SrZn4Si3 (P4/mmm) was studied in r²SCAN, where its states at the Fermi level per eV per atom of its element (Sr 4d) equals 0.15, its states at the Fermi level per eV per atom of its element (Zn 3d) equals 0.014 and its states at the Fermi level per eV per atom of its element (Si 3p) equals 0.37. VFe<sub>2</sub>Rh (P4/mmm, no. 123) was studied in r²SCAN, where its nearest neighbours (Fe–Fe) equals 2.62 Å and its nearest neighbours (V–Rh) equals 2.62 Å. AgP2 (P21/c) was studied in HSE06, where its calculated band gap equals 1.23 eV. Within r²SCAN, YAu4Zn (C2/m) is found to have a width of hyperbolic range of 0.00 eV and a mean interband ε2 from 800 to 2500 nm of 49.